First-principles data

InGaZnO$_{4}$ in the amorphous phase, Zn atom (neighbours O at 1.84, 1.90 and 1.94 Å; nearest metal Ga at 2.76 Å; 2.76 Å from the defect) at an O vacancy (charge +2; the missing O was bonded to 1 Ga and 2 Zn; nearest metals Zn at 2.6 Å, Zn at 2.8 Å, Zn at 2.9 Å, Ga at 2.9 Å and Ga at 3.5 Å) | LAK on r²SCAN geometries (remark: such values missed their lab check; a learned potential made the glass) | quadrupole coupling C_Q of ⁶⁷Zn 52.7 MHz | field-gradient asymmetry η 0.48